SrAuSi₃ [I4mm] by r²SCAN → plasma frequency 5.05 eV, rms Fermi velocity 8.65 ×10⁵ m/s, resistivity times mean free path 18.6 ×10⁻¹⁶ Ω m², lowest plasma frequency 2.49 eV, highest plasma frequency 5.92 eV, resistivity times mean free path along best axis 14.1 ×10⁻¹⁶ Ω m²
Fe8Co2Rh [C2/m] by r²SCAN → plasma frequency 5.32 eV, rms Fermi velocity 6.17 ×10⁵ m/s, resistivity times mean free path 13.3 ×10⁻¹⁶ Ω m², lowest plasma frequency 5.01 eV, highest plasma frequency 5.57 eV, resistivity times mean free path along best axis 13.0 ×10⁻¹⁶ Ω m²
La₃Ir₅Al₆ [Pmmn] by r²SCAN → plasma frequency 3.40 eV, rms Fermi velocity 4.10 ×10⁵ m/s, resistivity times mean free path 18.8 ×10⁻¹⁶ Ω m², lowest plasma frequency 1.68 eV, highest plasma frequency 5.06 eV, resistivity times mean free path along best axis 8.86 ×10⁻¹⁶ Ω m²
InGaSn3 [P21/m] by r²SCAN → plasma frequency 5.85 eV, rms Fermi velocity 8.93 ×10⁵ m/s, resistivity times mean free path 13.6 ×10⁻¹⁶ Ω m², lowest plasma frequency 5.15 eV, highest plasma frequency 6.44 eV, resistivity times mean free path along best axis 11.5 ×10⁻¹⁶ Ω m²